Simulation summary

In4B3P7 [Imm2]; r2SCAN+rVV10 (remark: doubtful: it includes the strain energy of another functional's geometry); E_form: -0.11 eV/atom
IrSeBr [Pmmn]; LDA (remark: doubtful: it includes the strain energy of another functional's geometry); E_form: -0.40 eV/atom